TeSe2 (C2)
functional: r2SCAN+D3(BJ)
ΔE<sub>f</sub>: 0.0 eV atom⁻¹

TiV2O4 (Imma)
functional: HSE06 hybrid DFT
ΔE<sub>f</sub>: -2.9 eV atom⁻¹

NiPd<sub>2</sub>Zn (Fm-3m)
functional: r2SCAN meta-GGA
ΔE<sub>f</sub>: -0.3 eV atom⁻¹

ZrRhPtPd (Pmmm)
functional: HSE06 hybrid DFT
ΔE<sub>f</sub>: -1.0 eV atom⁻¹

HfZr<sub>2</sub>PbO<sub>8</sub> (I-42m)
functional: GGA-PBEsol
ΔE<sub>f</sub>: -2.8 eV atom⁻¹

Hf5TiS6 (P-62m)
functional: SCAN
remark: doubtful: it includes the strain energy of another functional's geometry
ΔE<sub>f</sub>: -1.7 eV atom⁻¹

K<sub>2</sub>NaP (F-43m)
functional: mBEEF
ΔE<sub>f</sub>: -0.3 eV atom⁻¹

Ca<sub>2</sub>Rh<sub>3</sub>In (R-3m)
functional: rVV10
ΔE<sub>f</sub>: -0.5 eV atom⁻¹

Nb4InGaC2 (P-6m2)
functional: WC
remark: doubtful: it includes the strain energy of another functional's geometry
ΔE<sub>f</sub>: -0.6 eV atom⁻¹

Co2PtNi2 (C2/m)
functional: optB86b-vdW
remark: doubtful: it includes the strain energy of another functional's geometry
ΔE<sub>f</sub>: 0.0 eV atom⁻¹

WMoRu<sub>4</sub>Cu<sub>2</sub> (Amm2)
functional: PET-OMAD-S (machine-learned potential)
ΔE<sub>f</sub>: 0.1 eV atom⁻¹

LaAuSn (P6<sub>3</sub>/mmc)
functional: DFT-LDA
ΔE<sub>f</sub>: -0.9 eV atom⁻¹

TaWMo<sub>2</sub> (Cmmm)
functional: HSE06 hybrid DFT
ΔE<sub>f</sub>: -0.1 eV atom⁻¹

Cd<sub>2</sub>Zn<sub>4</sub>S<sub>3</sub>Te<sub>3</sub> (P3m1)
functional: r2SCAN meta-GGA
ΔE<sub>f</sub>: -0.7 eV atom⁻¹

InGaF<sub>6</sub> (R-3)
functional: DFT-LDA
ΔE<sub>f</sub>: -2.8 eV atom⁻¹

Pb<sub>3</sub>Ge<sub>5</sub> (R3m)
functional: r2SCAN meta-GGA
ΔE<sub>f</sub>: 0.2 eV atom⁻¹